Calculated properties

Compound; Case; Functional; Partial charge on Te from IAO population analysis [e]; IAO charge of glycinate [e]; Average IAO charge per hydroxide ligand [e]; Average IAO charge per oxo ligand [e]; Maximum hydrogen IAO charge [e]
aqueous [TeO2(C2H4NO2)(OH)3]²⁻; "octahedral, singlet, ligand bound by 1 amine N; ligand, in any protonation state: glycinate"; ωB97M-V/SMD//B3LYP-D4 with no outer waters; 2.71; -0.65; -0.56; -1.2; 0.396